First-principles data

[r²SCAN] an extra F atom in amorphous Ta4N, mean over cells, at the most stable site (remark: a most stable site has a host atom moved to another place, and a lower one may have been missed; a learned potential made the glass): distance from F to the nearest host atom = 2.10 Å, coordination number of F = 3.3